With r²SCAN, we obtain for CdMg$_{3}$Te$_{4}$ [Pmm2, No. 25] a low-frequency dielectric constant of 8.0.
Calculations on Sr$_{3}$CaS$_{4}$ [Cmmm, No. 65] with r2SCAN+D3(BJ)-ATM yield a low-frequency dielectric constant of 10.6.
With PBEsol, we obtain for Bi$_{4}$O$_{7}$ [P$\bar{1}$, No. 2] (-2% (001) biaxial strain) (remark: doubtful) a low-frequency dielectric constant of 37.5.
Calculations on LiNbOsPb [F$\bar{4}$3m, No. 216] with LDA (remark: doubtful) yield a low-frequency dielectric constant of 49.6.
With r²SCAN, we obtain for SnC [R3m, No. 160] (remark: doubtful) a low-frequency dielectric constant of 13.3.
Calculations on K$_{2}$TiH$_{6}$ [P$\bar{6}$2m, No. 189] (lattice fixed to that of K$_{2}$HfH$_{6}$) with r²SCAN yield a low-frequency dielectric constant of 12.6.
With r²SCAN, we obtain for K$_{4}$HClBr$_{2}$ [P2/m, No. 10] (+2.25% (001) biaxial strain) a low-frequency dielectric constant of 6.8.
With r²SCAN, we obtain for Au$_{2}$AsPO$_{8}$ [C2, No. 5] a low-frequency dielectric constant of 5.9.
With PBEsol, we obtain for Zn$_{2}$Ga$_{3}$AlO$_{8}$ [R$\bar{3}$m, No. 166] ((0001) plane strained biaxially by +3%, remaining dimensions unchanged) a low-frequency dielectric constant of 12.6.
Calculations on InScB$_{2}$N$_{4}$ [I$\bar{4}$2m, No. 121] with PBEsol yield a low-frequency dielectric constant of 16.4.
With PBEsol, we obtain for Ba$_{4}$CaSe$_{5}$ [R$\bar{3}$m, No. 166] (under +1.12% shear between [0001] and [1$\bar{1}$00]) a low-frequency dielectric constant of 13.7.
With PBEsol, we obtain for wurtzite-derived Zn$_{3}$MoN$_{4}$ a low-frequency dielectric constant of 14.7.
With r²SCAN, we obtain for YAuO$_{2}$ [R$\bar{3}$m, No. 166] a low-frequency dielectric constant of 11.1.
Calculations on ZnCN$_{2}$ [I$\bar{4}$2d, No. 122] (uniaxial [110] strain of -1%) with PBEsol yield a low-frequency dielectric constant of 6.9.
With PBEsol+D3(BJ), we obtain for Na$_{2}$CuGaF$_{6}$ [C2/m, No. 12] a low-frequency dielectric constant of 5.3.
Calculations on NaLaAuP [F-43m] with PBEsol (remark: doubtful) yield a low-frequency dielectric constant of 68.1.
With PBEsol, we obtain for KAuO$_{2}$ [Cmcm, No. 63] (-0.75% (001) biaxial strain) a low-frequency dielectric constant of 6.2.
Calculations on Na$_{2}$GeMoN$_{4}$ [I$\bar{4}$, No. 82] (uniaxial [001] strain of -1.6%) with r²SCAN yield a low-frequency dielectric constant of 12.6.
With r²SCAN, we obtain for CaGe$_{4}$O$_{9}$ [C2, No. 5] (-0.5% (010) biaxial strain) a low-frequency dielectric constant of 11.5.
With PBEsol, we obtain for chalcopyrite AgAlS$_{2}$ (uniaxial [001] strain of +2%) a low-frequency dielectric constant of 8.3.
Calculations on NaZnP [P$\bar{6}$m2, No. 187] with PBEsol (remark: doubtful) yield a low-frequency dielectric constant of 14.9.
With PBEsol, we obtain for BaHN [I4mm, No. 107] a low-frequency dielectric constant of 19.8.
With PBEsol, we obtain for Rb$_{4}$IBr$_{3}$F$_{4}$ [Amm2, No. 38] a low-frequency dielectric constant of 9.0.
With PBEsol, we obtain for SrAgRhH$_{6}$ [F$\bar{4}$3m, No. 216] a low-frequency dielectric constant of 12.8.
With PBEsol+U+D3(BJ)-ATM, we obtain for LuScCu$_{2}$O$_{2}$Te$_{2}$ [P4mm, No. 99] a low-frequency dielectric constant of 21.1.
With PBEsol, we obtain for Sr$_{2}$Li$_{2}$SSeF$_{2}$ [P4mm, No. 99] a low-frequency dielectric constant of 10.7.
Calculations on BeMgCd$_{2}$Te$_{4}$ [P$\bar{4}$2m, No. 111] (-0.8% (001) biaxial strain) with r²SCAN yield a low-frequency dielectric constant of 9.4.
Calculations on CsKSn$_{2}$O$_{3}$ [C2, No. 5] with r²SCAN yield a low-frequency dielectric constant of 9.3.
Calculations on NaHClBr [Cm, No. 8] with r2SCAN+D3(BJ) yield a low-frequency dielectric constant of 7.2.
With r²SCAN, we obtain for Cd$_{2}$MgZn$_{3}$S$_{6}$ [P1, No. 1] a low-frequency dielectric constant of 8.4.
With PBEsol, we obtain for PbZn₃TeSSe₂ [Cm, no. 8] a low-frequency dielectric constant of 14.9.
Calculations on Li$_{2}$AlIrO$_{4}$ [P2/m, No. 10] with PBEsol yield a low-frequency dielectric constant of 18.0.